First-principles data

An In atom (bonded to 6 O; to 5 O without the defect; 3.73 Å from the defect) at an O vacancy (charge 0; the missing O was bonded to 3 In; nearest metals In at 1.7 Å, In at 2.1 Å, In at 2.1 Å, In at 3.1 Å and In at 3.6 Å) in amorphous In-Ga-Zn-O (In:Ga:Zn = 10:1:1) was studied in HSE06 on r2SCAN geometries (remark: such values missed their lab check, which had only other elements; a learned potential made the glass), where its quadrupole coupling C_Q of ¹¹⁵In equals 267 MHz.
An In atom (neighbours O at 2.10, 2.15, 2.21, 2.26 and 2.29 Å; H at 1.85 Å; nearest metal In at 3.07 Å; 1.85 Å from the defect) at interstitial H (charge -1; as H on metal; nearest metals In at 1.8 Å, In at 1.9 Å, In at 2.6 Å, Zn at 3.2 Å and In at 3.6 Å) in amorphous phase of InGaZnO$_{4}$ (270 K/ps quench) was studied in r2SCAN (remark: such values missed their lab check, which had only other elements; a learned potential made the glass; usually not the lowest form at this charge), where its quadrupole coupling C_Q of ¹¹⁵In equals 161 MHz and its field-gradient asymmetry η equals 0.76.
Within HSE06 on r2SCAN geometries, an In atom (bonded to 5 O; 3.80 Å from the defect) at interstitial H (charge +1; as a hydroxyl; nearest metals In at 2.6 Å, In at 2.8 Å, Ga at 2.8 Å, In at 2.9 Å and Ga at 3.1 Å) in amorphous In-Ga-Zn-O (In:Ga:Zn = 2:1:1) (remark: such values missed their lab check, which had only other elements; a learned potential made the glass) is found to have a quadrupole coupling C_Q of ¹¹⁵In of 297 MHz.
Within r2SCAN, an In atom (bonded to 5 O; 3.45 Å from the defect) at an O vacancy holding two H (charge 0; as two H on metals; the missing O was bonded to 1 In, 2 Ga and 1 Zn; nearest metals Zn at 1.9 Å, Ga at 2.0 Å, In at 2.2 Å, Ga at 3.0 Å and Ga at 3.2 Å) in amorphous In-Ga-Zn-O (In:Ga:Zn = 1:2:1) (remark: such values missed their lab check, which had only other elements; a learned potential made the glass; includes a lasting rearrangement of the glass; the sign means little, as η is near 1) is found to have a quadrupole coupling C_Q of ¹¹⁵In of -288 MHz and a field-gradient asymmetry η of 0.98.